Computed values

r²SCAN gives Sc2Mg2InGa [P-6m2] an imaginary part of the dielectric constant due to interband transitions at 0.5 eV of 41, an imaginary part of the dielectric constant due to interband transitions at 0.75 eV of 35, an imaginary part of the dielectric constant due to interband transitions at 1 eV of 38, an imaginary part of the dielectric constant due to interband transitions at 1.25 eV of 23, an imaginary part of the dielectric constant due to interband transitions at 1.5 eV of 24 and an imaginary part of the dielectric constant due to interband transitions at 2 eV of 14.
r²SCAN predicts that La2Pt8Si [#38] has an imaginary part of the dielectric constant due to interband transitions at 3 eV of 14 and an imaginary part of the dielectric constant due to interband transitions at 5 eV of 7.2.
r²SCAN predicts that ScMg2Rh [I4/mmm] has an imaginary part of the dielectric constant due to interband transitions at 3 eV of 11 and an imaginary part of the dielectric constant due to interband transitions at 5 eV of 7.5.
r²SCAN predicts that In12Ga3Sn [Pmmm] has an imaginary part of the dielectric constant due to interband transitions at 3 eV of 5.0 and an imaginary part of the dielectric constant due to interband transitions at 5 eV of 1.0.
r²SCAN gives Zr4RuN2 [#63] an imaginary part of the dielectric constant due to interband transitions at 3 eV of 13 and an imaginary part of the dielectric constant due to interband transitions at 5 eV of 11.
r²SCAN predicts that Dy6Ni2Ga [#71] has an imaginary part of the dielectric constant due to interband transitions at 3 eV of 12 and an imaginary part of the dielectric constant due to interband transitions at 5 eV of 5.5.
r²SCAN predicts that Co2WGa [#123] has an imaginary part of the dielectric constant due to interband transitions at 3 eV of 21 and an imaginary part of the dielectric constant due to interband transitions at 5 eV of 13.
r²SCAN gives Cr2MnCo [#47] an imaginary part of the dielectric constant due to interband transitions at 3 eV of 27 and an imaginary part of the dielectric constant due to interband transitions at 5 eV of 9.3.
r²SCAN gives ScPd3Zn2 [#65] an imaginary part of the dielectric constant due to interband transitions at 0.5 eV of 64, an imaginary part of the dielectric constant due to interband transitions at 0.75 eV of 37, an imaginary part of the dielectric constant due to interband transitions at 1 eV of 27, an imaginary part of the dielectric constant due to interband transitions at 1.25 eV of 23, an imaginary part of the dielectric constant due to interband transitions at 1.5 eV of 24 and an imaginary part of the dielectric constant due to interband transitions at 2 eV of 21.
r²SCAN predicts that Heusler Ni2ZrGa [#225] has an imaginary part of the dielectric constant due to interband transitions at 0.5 eV of 44, an imaginary part of the dielectric constant due to interband transitions at 0.75 eV of 47, an imaginary part of the dielectric constant due to interband transitions at 1 eV of 24, an imaginary part of the dielectric constant due to interband transitions at 1.25 eV of 13, an imaginary part of the dielectric constant due to interband transitions at 1.5 eV of 11 and an imaginary part of the dielectric constant due to interband transitions at 2 eV of 19.
r²SCAN predicts that CaCu4Ga8 [#139] has an imaginary part of the dielectric constant due to interband transitions at 3 eV of 16 and an imaginary part of the dielectric constant due to interband transitions at 5 eV of 5.9.
r²SCAN gives Sc2Mg3Ag2Au [#115] an imaginary part of the dielectric constant due to interband transitions at 3 eV of 8.1 and an imaginary part of the dielectric constant due to interband transitions at 5 eV of 7.9.
r²SCAN gives CrFe2 [I4/mmm] an imaginary part of the dielectric constant due to interband transitions at 3 eV of 27 and an imaginary part of the dielectric constant due to interband transitions at 5 eV of 7.5.
r²SCAN gives IrPt2Au [R-3m] an imaginary part of the dielectric constant due to interband transitions at 0.5 eV of 167, an imaginary part of the dielectric constant due to interband transitions at 0.75 eV of 119, an imaginary part of the dielectric constant due to interband transitions at 1 eV of 75, an imaginary part of the dielectric constant due to interband transitions at 1.25 eV of 41, an imaginary part of the dielectric constant due to interband transitions at 1.5 eV of 32 and an imaginary part of the dielectric constant due to interband transitions at 2 eV of 24.
r²SCAN gives MgPt2Ge [#63] an imaginary part of the dielectric constant due to interband transitions at 3 eV of 12 and an imaginary part of the dielectric constant due to interband transitions at 5 eV of 7.8.
r²SCAN gives YCu11Al [#12] an imaginary part of the dielectric constant due to interband transitions at 3 eV of 10 and an imaginary part of the dielectric constant due to interband transitions at 5 eV of 4.9.
r²SCAN predicts that LaPd4P2 [#136] has an imaginary part of the dielectric constant due to interband transitions at 0.5 eV of 46, an imaginary part of the dielectric constant due to interband transitions at 0.75 eV of 34, an imaginary part of the dielectric constant due to interband transitions at 1 eV of 32, an imaginary part of the dielectric constant due to interband transitions at 1.25 eV of 23, an imaginary part of the dielectric constant due to interband transitions at 1.5 eV of 19 and an imaginary part of the dielectric constant due to interband transitions at 2 eV of 14.
r²SCAN gives LaRu2B2 [#70] an imaginary part of the dielectric constant due to interband transitions at 3 eV of 16 and an imaginary part of the dielectric constant due to interband transitions at 5 eV of 7.8.
r²SCAN predicts that Ni2VGa [I4/mmm] has an imaginary part of the dielectric constant due to interband transitions at 3 eV of 22 and an imaginary part of the dielectric constant due to interband transitions at 5 eV of 7.4.
r²SCAN predicts that BaRu2BP [#107] has an imaginary part of the dielectric constant due to interband transitions at 3 eV of 10 and an imaginary part of the dielectric constant due to interband transitions at 5 eV of 5.1.
r²SCAN predicts that Ru2ZrGa [#225] has an imaginary part of the dielectric constant due to interband transitions at 0.5 eV of 67, an imaginary part of the dielectric constant due to interband transitions at 0.75 eV of 13, an imaginary part of the dielectric constant due to interband transitions at 1 eV of 11, an imaginary part of the dielectric constant due to interband transitions at 1.25 eV of 9.2, an imaginary part of the dielectric constant due to interband transitions at 1.5 eV of 11 and an imaginary part of the dielectric constant due to interband transitions at 2 eV of 21.
r²SCAN predicts that Pd5Ga2Al [Pbam] has an imaginary part of the dielectric constant due to interband transitions at 3 eV of 9.8 and an imaginary part of the dielectric constant due to interband transitions at 5 eV of 7.1.
r²SCAN predicts that MgW2Ir3 [#123] has an imaginary part of the dielectric constant due to interband transitions at 3 eV of 21 and an imaginary part of the dielectric constant due to interband transitions at 5 eV of 13.
r²SCAN predicts that V2WCr [F-43m] has an imaginary part of the dielectric constant due to interband transitions at 0.5 eV of 54, an imaginary part of the dielectric constant due to interband transitions at 0.75 eV of 24, an imaginary part of the dielectric constant due to interband transitions at 1 eV of 28, an imaginary part of the dielectric constant due to interband transitions at 1.25 eV of 26, an imaginary part of the dielectric constant due to interband transitions at 1.5 eV of 25 and an imaginary part of the dielectric constant due to interband transitions at 2 eV of 30.